Crystal & System & Method & Remark & Result \\
\hline
amorphous SiO2 surface with 4.1 OH groups per nm² after chemisorption of Mo(CO)6 as Mo(CO)5* with elimination of CO & reaction Mo(CO)5* + H2 → Mo(CO)5(H2) (which leaves the surface), A = 1.45 nm², P = 10 Pa & transition-state theory on rev-vdW-DF2//r2SCAN+rVV10 & not checked against measurements; one patch of a glass that a learned potential made; the slab has a lower form & common logarithm of the net per-site reaction rate in s⁻¹ at 150 °C, competition from other reactions ignored -0.3; common logarithm of the net per-site reaction rate in s⁻¹ at 250 °C, competition from other reactions ignored 0.6; common logarithm of the net per-site reaction rate in s⁻¹ at 350 °C, competition from other reactions ignored 1.2; common logarithm of the net per-site reaction rate in s⁻¹ at 450 °C, competition from other reactions ignored 1.7 \\
W (110), bare & reaction [C6H13S]* + Hf(NMe2)4 → NMe2* + [C6H13S]Hf(NMe2)3 (Hf(NMe2)4 = tetrakis(dimethylamido)hafnium) at a full inhibitor layer of hexanethiol (bound by HexSH → C6H13S* + ½ H2; 6.1 per nm²), less one molecule per cell,, 1.48 nm² cell, gas at 10 Pa & transition-state theory on r2SCAN+rVV10 & not checked against measurements; from a constrained structure, not a true saddle; the final products' energy is unknown; the reference layer relaxed to a lower form; with estimated vibrations & common logarithm of the net per-site reaction rate in s⁻¹ at 150 °C, competition from other reactions ignored -73.2; common logarithm of the net per-site reaction rate in s⁻¹ at 250 °C, competition from other reactions ignored -60.5; common logarithm of the net per-site reaction rate in s⁻¹ at 350 °C, competition from other reactions ignored -51.8 \\
a-Al$_{2}$O$_{3}$ slab with 7.2 surface OH per nm² & reaction Ru(tmm)(CO)3 → Ru(tmm)(CO)2* + CO (Ru(tmm)(CO)3 = tricarbonyl(trimethylenemethane)ruthenium) at a full inhibitor layer of acetylacetone (enol) (bound by Hacac + OH* → C5H7O2* + H2O; 3.6 per nm²), less one molecule per cell,, 1.11 nm² cell, gas at 10 Pa & transition-state theory on rev-vdW-DF2//r2SCAN+rVV10 & not checked against measurements; an unconfirmed saddle; one patch of a glass that a learned potential made; the slab has a lower form; with estimated vibrations & common logarithm of the net per-site reaction rate in s⁻¹ at 150 °C, competition from other reactions ignored -24.0; common logarithm of the net per-site reaction rate in s⁻¹ at 250 °C, competition from other reactions ignored -19.4; common logarithm of the net per-site reaction rate in s⁻¹ at 350 °C, competition from other reactions ignored -16.3 \\
Ru (0001), bare & reaction [C4H9S]* + Ru(PhEt)(Et-chd) → [C4H9S]Ru(PhEt)* + Et-chd (Ru(PhEt)(Et-chd) = (1-ethyl-1,4-cyclohexadiene)(ethylbenzene)ruthenium) at a full inhibitor layer of butanethiol (bound by BuSH → C4H9S* + ½ H2; 5.7 per nm²), 1.57 nm² cell, gas at 10 Pa & transition-state theory on r2SCAN+rVV10 & not checked against measurements; from a constrained structure, not a true saddle; its electronic state is in doubt; the final products' energy is unknown; with estimated vibrations & common logarithm of the net per-site reaction rate in s⁻¹ at 150 °C, competition from other reactions ignored -76.9; common logarithm of the net per-site reaction rate in s⁻¹ at 250 °C, competition from other reactions ignored -62.3; common logarithm of the net per-site reaction rate in s⁻¹ at 350 °C, competition from other reactions ignored -52.3 \\
amorphous Si$_{3}$N$_{4}$ film surface with NH$_{2}$ and NH site densities of 4.3 and 4.3 nm⁻², respectively & reaction N-H* + HfCpCl3 → N-Hf(C5H5)Cl2* + HCl (HfCpCl3 = trichloro(cyclopentadienyl)hafnium), 1.16 nm² cell, gas at 10 Pa & transition-state theory on optB88-vdW//r2SCAN+rVV10 & r2SCAN+rVV10 missed its lab check on sticking probabilities; its edge-sharing tetrahedra may be unusually reactive; one patch of a glass that a learned potential made; the adsorbed by-product has given its proton to another atom; the slab has a lower form & common logarithm of the net per-site reaction rate in s⁻¹ at 150 °C, competition from other reactions ignored 3.2; common logarithm of the net per-site reaction rate in s⁻¹ at 250 °C, competition from other reactions ignored 2.6; common logarithm of the net per-site reaction rate in s⁻¹ at 350 °C, competition from other reactions ignored 1.6; common logarithm of the net per-site reaction rate in s⁻¹ at 450 °C, competition from other reactions ignored 0.9 \\
a-HfO$_{2}$ slab with 6.7 surface OH per nm² & reaction O-H* + HfCl4 → O-HfCl3* + HCl at a full inhibitor layer of CF3COOH (bound by CF3COOH + OH* → C2O2F3* + H2O; 4.2 per nm²), less one molecule per cell,, 1.19 nm² cell, gas at 10 Pa & transition-state theory on HSE06-D3(BJ)//r2SCAN+rVV10 & not checked against measurements; from a constrained structure, not a true saddle; one patch of a glass that a learned potential made; the products lie above the transition state; with estimated vibrations & common logarithm of the net per-site reaction rate in s⁻¹ at 150 °C, competition from other reactions ignored -2.4; common logarithm of the net per-site reaction rate in s⁻¹ at 250 °C, competition from other reactions ignored -1.6; common logarithm of the net per-site reaction rate in s⁻¹ at 350 °C, competition from other reactions ignored -1.3 \\